Simulation summary

the CoOF(001) surface [Pmn2₁] was studied in r2SCAN+U (remark: may be polar), where its surface energy σ equals 2.18 J m-2.
HfB4O8 [C2/c] was studied in r2SCAN meta-GGA, where its bulk modulus equals 176 GPa.
Within r2SCAN+rVV10, Hf3N4 [C2/m] is found to have an area-weighted mean surface energy from the Wulff construction of 1.64 J m-2, a surface area fraction of the dominant form on the equilibrium crystal shape of 48 %, an equilibrium morphology flatness of 1.12, an elongation of the equilibrium morphology of 1.12, a sphericity of the Wulff shape of 0.85 and an E_form (5 nm NP) of -1.747 eV atom⁻¹.
CoNiSn₃ [P-3m1] was studied in r2SCAN meta-GGA, where its magnetic moment per atom equals 0.00 μ_B/atom.
Within r2SCAN meta-GGA, ScMo₃B₈ [Fmmm] is found to have a density ρ of 6.53 g/cm^3, an energy relative to the most stable decomposition products of 87 meV/atom, an E_coh per atom of 6.40 eV atom⁻¹ and a density of states at the Fermi level of 0.34 per eV per atom.
Within DFT (PBEsol), Ba₂Sc₅Al₃O₂ [I4/mmm] is found to have a density ρ of 3.88 g/cm^3, an energy relative to the most stable decomposition products of 67 meV/atom and a density of states at the Fermi level of 0.29 per eV per atom.
KSrCaNF2 [P-3m1] was studied in r2SCAN meta-GGA, where its density ρ equals 3.45 g/cm^3 and its E_coh per atom equals 4.28 eV atom⁻¹.
the Ti₂PN(0001) surface [P6₃/mmc] (slab: large) was studied in BEEF-vdW, on RPBE's structures, where its H adsorption energy (BEEF-vdW) equals -0.94 eV.